* wet-etch step in which aqueous F⁻ breaks the Si-O bond of the SiO2 cluster model SiF3-OSiH3, extra explicit waters: 3, etchant: 1 M, mechanism: associative: ωB97M-V/SMD//B3LYP-D4 (remark: this method missed its lab check) gas-phase electronic part of the Gibbs energy barrier at 25 °C 116.6 kJ/mol, continuum solvation part of the Gibbs energy barrier at 25 °C -83.3 kJ/mol, zero-point part of the Gibbs energy barrier at 25 °C -6.6 kJ/mol, thermal enthalpy part of the Gibbs energy barrier at 25 °C -9.0 kJ/mol, entropic (-TΔS) part of the Gibbs energy barrier at 25 °C 22.0 kJ/mol
* isolated slab with 6 metal-atom layers built from bulk ferroelectric Pca21 Hf0.5Zr0.5O2 in the (100) orientation, polar c axis, alternating Hf/Zr planes, 2 × (O → NH) per 26 Å² surface cell on each side: r2SCAN+rVV10 (remark: not checked against measurements; the bare film is only metastable) energy change from the bare film (per O replaced by NH, taking up NH3 and giving off H2O, negative if favorable) 1.084 eV
* m-hafnia, F interstitial neighboring Ca substituting for Hf, N↑ − N↓ equivalent to 1 μB at q = -2 and 0 μB at q = -3, higher-lying local minimum at q = -3: HISS (remark: one charge is never the lowest (negative U); such values missed their lab check) emission width at 0 K (electron capture at charge -2) 0.68 eV
* AlSb in F-43m, recoiling Al atom, bonded to 4 Sb, 144-atom cell at 0 K, kicked about 3° off [100], 53° from pointing at a bonded neighbour, on a line that passes 2.0 Å from the Sb atom 4.7 Å ahead: r2SCAN molecular dynamics (remark: not checked against measurements; from the kinematics of one head-on collision with a free atom) minimum Xe ion energy to give the threshold recoil (for any lasting damage) 24.2 eV, minimum electron energy to give the threshold recoil (for any lasting damage) 147 keV
* CoSi2(111) without adsorbates, its outer trilayer consisting of one Co plane between two Si planes, Mo atom (bonded to 5 Cl, and to Si and Co of the surface) of intact adsorbed MoCl5, adsorption density 0.91 nm⁻²: RPBE ΔSCF on r2SCAN+rVV10 geometries (remark: not checked against measurements; at best metastable, as a reacted form is lower; about the mean of a spin-split line; less sure for a transition metal in a compound) core-level Mo 3d5/2 binding-energy shift (relative to Mo bonded to 6 C in gaseous hexacarbonylmolybdenum, after adding the adsorbate-free surface's work function) -1.43 eV
* ruthenium aluminide (RuAl) in Pm-3m, interstitial-interstitial C–N complex, CsCl type structure, 108-site supercell, 4.21 Å apart, sharing 1 host neighbour, C beside 2 Al and 4 Ru, N beside 2 Al and 4 Ru: PBEsol on rescaled r2SCAN geometries (remark: not checked against measurements) binding energy (positive if they attract) 0.000 eV
* HfI3* on Hf/N-terminated HfN(100): rev-vdW-DF2 shortest bond from adsorbate Hf to surface N 2.12 Å, shortest bond from adsorbate Hf to surface Hf 3.11 Å, shortest bond from adsorbate I to surface Hf 2.97 Å, longest Hf-I bond length within the adsorbate 2.94 Å
* a-In-Zn-O (cation ratio In:Zn = 1:1), O atom (bonded to 3 In and 1 Zn; 3.96 Å from the defect) at interstitial H (charge +1; as a hydroxyl; nearest metals In at 2.6 Å, In at 2.7 Å, In at 2.7 Å, In at 2.8 Å and In at 2.9 Å): r²SCAN (remark: not checked against measurements; a learned potential made the glass; without the cell's charged background, about 0.2 eV higher per unit of positive charge; with the core hole its sign may differ) initial-state O 1s binding-energy shift (relative to its element's mean in the defect-free film) 0.20 eV, initial-state O 1s binding-energy shift (relative to the same atom without the defect) 0.03 eV